NbO₈TiV₂ (space group Cmm2), +1.5% shear strain between [001] and [100] | GGA-PBEsol | magnetic moment 0.2 Bohr magnetons per atom